When LaYCu4 (#71) is calculated with r2SCAN, the elastic modulus c44 is 18.4 GPa, the elastic modulus c55 is 18.2 GPa and the elastic modulus c66 is 17.3 GPa.
We ran r2SCAN on LuN (lutetium nitride) (#225) and found that its elastic modulus c11 is 391 GPa, its elastic modulus c12 is 83.4 GPa and its elastic modulus c44 is 155 GPa.
We ran r2SCAN on Sc2Zr3C4 (#12) and found that its elastic modulus c46 is -3.4 GPa.
When C2H8Cl2N4NiS2 (#9) is calculated with r²SCAN+rVV10, the elastic modulus c11 is 39.9 GPa, the elastic modulus c12 is 15.7 GPa, the elastic modulus c13 is 14.0 GPa, the elastic modulus c22 is 15.9 GPa, the elastic modulus c23 is 10.0 GPa and the elastic modulus c33 is 32.5 GPa.